Computed values

crystal; space group; system; functional; remark; result
indium gallium zinc oxide (InGaZnO4); P2/m; Sn–vacancy defect pair (Sn_{Ga}–V_{O}), no cation disorder, O site with first shell of 2 Ga + 2 Zn at mean distance 1.99 Å, net spin moment 1 μB in charge state +2 and 0 μB in charge state +1; DD-r2SCAN; "one charge is never the lowest (negative U); the pair isn't bound at some charges; such values missed their lab check"; "relaxation energy (charge +2, from the geometry of charge +1) 1.07 eV; Huang Rhys factor (charge +2, from the geometry of charge +1) 43; effective phonon energy (charge +2, along the +2/+1 configuration coordinate) 21 meV; relaxation energy (charge +1, from the geometry of charge +2) 1.13 eV; Huang Rhys factor (charge +1, from the geometry of charge +2) 42; effective phonon energy (charge +1, along the +2/+1 configuration coordinate) 23 meV"
monoclinic hafnium(IV) oxide; -; O-site P, O site, CN = 4 (Hf), d_avg = 2.20 Å, M = 0 μB (q = +3), 1 μB (q = +2), metastable at q = +2; r²SCAN; "it has rearranged away from the named sites; one charge is never the lowest (negative U); from an extrapolated curve; such values missed their lab check"; "relaxation energy (charge +2, from the geometry of charge +3) 0.94 eV; Huang Rhys factor (charge +2, from the geometry of charge +3) 30"
beta-Si3N4; P63/m; Y on Si's site, net spin 1 μB at charge 0 and 0 μB at charge -1; HSE06; "from an extrapolated curve; such values missed their lab check"; "relaxation energy (charge 0, from the geometry of charge -1) 0.67 eV; Huang Rhys factor (charge 0, from the geometry of charge -1) 9.4"
wurtzite gallium mononitride; P6_3mc; Mo in an interstitial position, spin magnetic moments of 0 and 1 μB in charge states +4 and +3, respectively, metastable in charge state +3; r²SCAN; "a lower electronic state was found; such values missed their lab check"; "relaxation energy (charge +4, from the geometry of charge +3) 0.89 eV; Huang Rhys factor (charge +4, from the geometry of charge +3) 30; effective phonon energy (charge +4, along the +4/+3 configuration coordinate) 26 meV; relaxation energy (charge +3, from the geometry of charge +4) 0.90 eV; Huang Rhys factor (charge +3, from the geometry of charge +4) 33; effective phonon energy (charge +3, along the +4/+3 configuration coordinate) 24 meV"
4H-carborundum; -; Si-site Re, Si(k) site, total magnetization 1 μ_B (q = +2) and 2 μ_B (q = +1); DD-r2SCAN; such values missed their lab check; "relaxation energy (charge +2, from the geometry of charge +1) 0.33 eV; Huang Rhys factor (charge +2, from the geometry of charge +1) 3.8; effective phonon energy (charge +2, along the +2/+1 configuration coordinate) 79 meV; relaxation energy (charge +1, from the geometry of charge +2) 0.34 eV; Huang Rhys factor (charge +1, from the geometry of charge +2) 3.9; effective phonon energy (charge +1, along the +2/+1 configuration coordinate) 79 meV"
alpha-quartz SiO2; P3221; interstitial Au, net spin 0 μB at charge +1 and 1 μB at charge 0; HSE06; "one charge is never the lowest (negative U); such values missed their lab check"; "relaxation energy (charge +1, from the geometry of charge 0) 1.74 eV; Huang Rhys factor (charge +1, from the geometry of charge 0) 83; effective phonon energy (charge +1, along the +1/0 configuration coordinate) 17 meV; relaxation energy (charge 0, from the geometry of charge +1) 1.96 eV; Huang Rhys factor (charge 0, from the geometry of charge +1) 110; effective phonon energy (charge 0, along the +1/0 configuration coordinate) 15 meV"
diamond cubic elemental silicon; -; Au–C defect pair (Au_{Si}–C_{Si}), total spin moment of 1 μB in the 0 charge state and 2 μB in the -1 charge state; HISS; "the spin is unsure; such values missed their lab check"; "relaxation energy (charge 0, from the geometry of charge -1) 0.13 eV; Huang Rhys factor (charge 0, from the geometry of charge -1) 6.4; effective phonon energy (charge 0, along the 0/-1 configuration coordinate) 20 meV; relaxation energy (charge -1, from the geometry of charge 0) 0.14 eV; Huang Rhys factor (charge -1, from the geometry of charge 0) 6.4; effective phonon energy (charge -1, along the 0/-1 configuration coordinate) 22 meV"